N-vacancy–2F complex near the interface of an Al2O3 overlayer on Al0.25Ga0.75N(0001), 1.5 Å deep in Al0.25Ga0.75N, interface 1, Ga-face (0001) Al0.25Ga0.75N/Al2O3 by r2SCAN meta-GGA (remark: one site in one model; the defect moves or rebonds away from this site; a lower state of another sort isn't counted; includes a wider rearrangement of the stack; not checked against measurements) => binding energy (positive if bound) relative to 2 separate atoms of interstitial F 5.1 Å into the Al0.25Ga0.75N (Fermi level at the VBM of Al0.25Ga0.75N) 7.52 eV